DFT results

CuInO₃ (space group R3m), uniaxial strain ε = -1.6% along [0001] by PBEsol => computed electronic band gap 0.0 eV
Ba2ZrPbO6 (space group P4/mmm) by SevenNet-l3i5+D3(BJ) (machine-learned potential) (remark: without LO-TO splitting) => maximum zone-center phonon frequency (no LO-TO splitting) 663 cm⁻¹
PtSi (space group Pnma), constrained to the NiSi lattice by PBE => DOS within ~0.2 eV of E_F 0.207 states/eV per atom
ScTaO₄ (space group Cmc2₁) by r2SCAN => unit cell dimension a 3.734 Å, lattice constant b 15.64 Å, unit-cell edge length c 5.219 Å, ρ_calc 6.317 g/cm3, mean nearest-neighbour (NN) spacing 1.957 Å, distance from scandium to the closest atom in its first coordination shell 2.076 Å
wurtzite MgTe, biaxially strained by +4.5% in the (101̄0) plane by RPBE => ΔE vs. the undeformed cell 21.82 meV atom⁻¹, average in-plane normal stress (+ tensile, − compressive) 2.205 GPa
TiPt₃Si₄ (space group Pm), biaxially strained by +3% in the (001) plane by r2SCAN (remark: doubtful: the average over energy may be far from the value at the Fermi level itself, and can even change the other way) => DOS within ~0.2 eV of E_F 0.517 states/eV per atom
ordered Cs₀.₅Rb₀.₅Au (space group Fm3̄m) by r²SCAN+rVV10 => modulus of rigidity (Hill average) 8.83 GPa, Young's modulus E in the Hill approximation 22.65 GPa, C11 25.35 GPa, C12 13.45 GPa, C44 11.50 GPa
Mg₃Cd₄HgS₈ (space group Pm) by revPBE => CBM effective mass 0.19 m_0